Pt$_3$Ni$_4$Ge$_4$ (P3m1)
functional: HSE06
average DOS within approximately ±0.4 eV of the Fermi level: 0.313 states/eV per atom

Ni$_2$ZrGe$_2$ (I4/mmm), (100)-oriented surface, 3.8 Å thick layer
functional: PET-OMat-S (machine-learned potential)
specific surface energy: 1.54 J/m^2

SiGe$_5$O$_{12}$ (Cm)
functional: r2SCAN
remark: doubtful: the cell and its end members may not have kept one structure
energy relative to the composition-weighted average of SiO$_2$ and GeO$_2$ in their Ibam forms: 4.684 meV/atom

Ru$_2$Rh$_2$NiAl$_5$, (110) slab, thickness of about 8 Å, with substitution of the outermost Ru by Ir
functional: r2SCAN
calculated band gap E$_g$: 0.00 eV

Ca$_3$Au$_8$Si$_3$ (P-1), Ag$_\text{Au}$ (site 4 of 4), 1/16 substitution
functional: HSE06
average DOS within approximately ±0.4 eV of the Fermi level: 0.304 states/eV per atom

Ir2PdSn4 (R-3m), (10-11) surface, 7.2 Å film
functional: PBEsol
average DOS within approximately ±0.2 eV of the Fermi level: 0.516 states/eV per atom

Nb$_5$Se$_4$ (I4/m), Pb$_\text{Nb}$ (7-fold site), 1/15 substitution
functional: PBEsol
substitution energy: 3.32 eV

ZrRh6Ge4 (P-6m2), neutral Rh-on-Ge antisite (9-fold site), 33-atom cell
functional: r2SCAN
average DOS within approximately ±0.4 eV of the Fermi level: 0.616 states/eV per atom

SrNiCu$_2$Ga$_4$ (R-3m), (10-10)-oriented surface, 4.7 Å thick layer
functional: r2SCAN
specific surface energy: 0.96 J/m^2

YSc$_4$In$_3$N$_8$ (C2/m), P$_\text{N}$ (next to 2 In, 2 Sc and 2 Y), 1/16 substitution
functional: r2SCAN+D3(BJ)
substitution energy: 3.08 eV

HfCrSi (Pnma), V substituting for Hf, 1 in 8
functional: HISS
average DOS within approximately ±0.4 eV of the Fermi level: 0.307 states/eV per atom

MnTiF$_6$ (Fm-3m), (001)-oriented surface, 7.9 Å thick layer
functional: PBEsol
net spin moment: 0.62 Bohr magnetons per atom

DyAgSi (P-62m)
functional: HSE12s
calculated band gap E$_g$: 0.00 eV

NbMo$_2$Pt (P4$_2$/mmc), neutral V$_\text{Nb}$, simulation box of 32 atoms
functional: r2SCAN
average DOS within approximately ±0.4 eV of the Fermi level: 1.011 states/eV per atom

Sc$_4$AsS$_2$ (P2$_1$/m)
functional: vdW-DF3-opt2
average DOS within approximately ±0.4 eV of the Fermi level: 0.613 states/eV per atom

β-SrCN$_2$, (11-20)-oriented surface, 5.9 Å thick layer
functional: HSE06
valence band maximum below the vacuum level: 4.30 eV

IrRuPt8Ni2Si8 (Pm)
functional: r2SCAN+rVV10
average DOS within approximately ±0.4 eV of the Fermi level: 0.399 states/eV per atom

BaNb$_4$O$_6$ (Cmmm), P$_\text{O}$ (4-fold site), 1/18 substitution
functional: PBEsol
substitution energy: 6.29 eV

Ta$_2$W$_2$S$_7$Te (P1), neutral V$_\text{Ta}$ (4-fold site), supercell size: 24 atoms, reference: pure elements
functional: PET-OMat-S (machine-learned potential)
remark: doubtful: it includes the strain energy of another functional's geometry
formation energy: 4.44 eV

Ba$_2$CaAu (R3m)
functional: r2SCAN
a-axis length: 4.511 Å
unit cell dimension c: 32.62 Å
crystal density: 4.435 g/cc
mean nearest-neighbor separation: 3.384 Å
shortest interatomic distance d$_{min}$: 2.979 Å

FePt$_2$Ni$_2$ (R3m), (11-20)-oriented surface, 5.3 Å thick layer
functional: PET-OMat-S (machine-learned potential)
specific surface energy: 2.20 J/m^2

La2Cu3Ga4Ge (P-4m2), neutral Cu vacancy (4-fold site), 40-atom cell, from the pure elements
functional: r2SCAN+SOC
remark: doubtful: it includes the strain energy of another functional's geometry
formation energy: 0.52 eV

Hf2ZrTiO8 (P-42m), Nb substituting for Ti, 1 in 4
functional: PBEsol+DMFT
largest persistent d-electron local moment in the paramagnet: 0.910 μB
largest unscreened (instantaneous) d-shell local moment: 1.512 μB

CsKAgSb (Ama2), neutral Ag$_\text{K}$, simulation box of 32 atoms
functional: DD-r2SCANH
calculated largest energy gap near the Fermi level: 2.035 eV
calculated occupied-unoccupied gap: 2.035 eV